First-principles data

When BiNd2N (P4/nmm) is calculated with r2SCAN+rVV10, the formation enthalpy is -1.4 eV per atom.
We ran r2SCAN+rVV10 with HSE06 band edges on Al on the Zn site in ZnMg2Te3 (Cc) (in the growth environment that most promotes this defect) and found that its formation energy (charge +1, Fermi level at VBM) is -1.33 eV and its formation energy (charge -1, Fermi level at VBM) is 3.74 eV.
When As on Zn's site in SrZn2As2 (P-3m1) (in the growth that favours it most) is calculated with r2SCAN with HSE06 band edges (remark: further charges may be stable), the defect formation energy with E_F halfway between the VBM and CBM is 1.84 eV.
When interstitial O in Y2Mo4O15 (P21/c) is calculated with r2SCAN with HSE06 band edges, the ε(+2/0) − E_v is 1.43 eV, the E_c − ε(+2/0) is 3.37 eV, the ε(−1/−2) − E_v is 3.34 eV and the E_c − ε(−1/−2) is 1.46 eV.
When a (001)-oriented surface of Sr3Si2As4 (C2/c) (top layer Si, then As) is calculated with r2SCAN+rVV10, the surface energy is 0.6 J m⁻².
We ran hybrid DFT (HSE06) on a (010)-oriented surface of GaDy3S6 (Cmc21) (top layer 2 S, then S, from the bulk band edges) (remark: 4f levels left out) and found that its conduction band minimum below the vacuum level is 4.5 eV.
We ran DFT (r2SCAN) on a (0001)-oriented surface of D019 yttrium trialuminide (top layer YAl3, then YAl3) and found that its half the trace of the surface stress tensor (tensile positive) is 1.8 N/m.
When an O vacancy defect in Ta2Ca4O9 (P21/c) (4e (0.2, 0.7, 0.63)) is calculated with r2SCAN with HSE06 band edges, the emission linewidth at 300 K for hole capture by the +1 charge state is 0.72 eV.